Calculated properties

Sr2Pt3LiSn4 [P-4m2, tetragonal] was studied in PET-OMat-S (machine-learned potential), where its softest optical mode frequency at q = 0 (negative if unstable) equals 17.89 cm^-1.